crystal	space group	system	theory	EA [eV]
InSbSnS	#160	(11-20) facet, 9.5 Å film	LDA	4.08